Q: What does PBEsol give for Mg2NbO6Y (R3) (lattice fixed to that of Mg2ScNbO6)?
A: The lowest optical phonon at the zone centre (negative if imaginary) is 176.9 cm⁻¹, the mean electronic relative permittivity is 4.405, the long-wavelength refractive index (mean over directions) is 2.099 and the birefringence (extraordinary less ordinary index) is -0.050.

Q: What does PBEsol give for La6MoO12 (R-3) (+0.75% biaxial strain in the (10-10) plane)?
A: The lowest optical phonon at the zone centre (negative if imaginary) is 81.50 cm⁻¹, the mean electronic relative permittivity is 5.027 and the long-wavelength refractive index (mean over directions) is 2.242.

Task: estimate the rVV10 result for orthorhombic S2Si (uniaxial [100] strain of +1.5%) (remark: doubtful: it relaxed to a cell whose proportions differ from the given one's by over 8%).
Answer: lowest optical phonon at the zone centre (negative if imaginary) 78.62 cm⁻¹

Q: What does BEEF-vdW give for Ag2CdHfSe2Te2 (Fmm2)?
A: The lowest optical phonon at the zone centre (negative if imaginary) is 25.22 cm⁻¹.

Task: estimate the HSE06 result for AgCl5Li4 (R-3m).
Answer: lowest optical phonon at the zone centre (negative if imaginary) 44.05 cm⁻¹

Task: estimate the r²SCAN result for CoGeV (P63/mmc) (under biaxial strain of -1.6% in the (0001) plane).
Answer: lowest optical phonon at the zone centre (negative if imaginary) -70.51 cm⁻¹

Q: What does r²SCAN give for AuBrO2Sr2 (R-3m)?
A: The lowest optical phonon at the zone centre (negative if imaginary) is 53.22 cm⁻¹, the mean electronic relative permittivity is 3.662, the long-wavelength refractive index (mean over directions) is 1.914 and the birefringence (extraordinary less ordinary index) is 0.002.

Task: estimate the PBEsol result for CsO3Ta (R-3).
Answer: lowest optical phonon at the zone centre (negative if imaginary) 68.66 cm⁻¹, mean electronic relative permittivity 3.734, long-wavelength refractive index (mean over directions) 1.932 and birefringence (extraordinary less ordinary index) -0.182

Q: What does PBEsol give for LiNi2P2 (I4/mmm) (under biaxial strain of +1.5% in the (001) plane)?
A: The lowest optical phonon at the zone centre (negative if imaginary) is 150.9 cm⁻¹.

Q: What does r²SCAN give for ordered MgSn0.5Ge0.5O3 (C2/m)?
A: The lowest optical phonon at the zone centre (negative if imaginary) is 80.21 cm⁻¹, the mean electronic relative permittivity is 3.734 and the long-wavelength refractive index (mean over directions) is 1.932.

Q: What does MACE-MPA-0 (machine-learned potential) give for Ag5Hf (P4/mmm)?
A: The lowest optical phonon at the zone centre (negative if imaginary) is 53.29 cm⁻¹.

Q: What does MACE-MPA-0 (machine-learned potential) give for Al4N3P (P3m1) (on the lattice of Ga4N3P)?
A: The lowest optical phonon at the zone centre (negative if imaginary) is 114.7 cm⁻¹.